First-principles data

TiMnPt2 (P4/mmm), on the lattice of ZrMnPt2 by WC => orbital magnetic moment μ_L of the most magnetic species 0.048 μ_B
Heusler MnPd2In by DFT-LDA => orbital magnetic moment μ_L of the most magnetic species 0.023 μ_B
WPt2Co (Cmcm, No. 63) by r²SCAN+rVV10 (remark: doubtful) => orbital magnetic moment μ_L of the most magnetic species 0.063 μ_B
Fe3Co (Cmmm, No. 65) by GGA-PBEsol => orbital magnetic moment μ_L of the most magnetic species 0.048 μ_B
MnFeRhGe (F-43m) by DFT-LDA => orbital magnetic moment μ_L of the most magnetic species 0.038 μ_B
CoNi2Cd (P4/mmm, No. 123) by GGA-PBEsol => orbital magnetic moment μ_L of the most magnetic species 0.082 μ_B
CrCo2Ge Heusler alloy, (110) biaxial strain, ε = -4.5% by DFT-LDA => orbital magnetic moment μ_L of the most magnetic species 0.004 μ_B, E_strained − E_unstrained 74.66 meV atom⁻¹, mean biaxial stress (tension positive) -24.84 GPa
VMnIrNi (Pmmm) by WC (remark: doubtful) => orbital magnetic moment μ_L of the most magnetic species 0.028 μ_B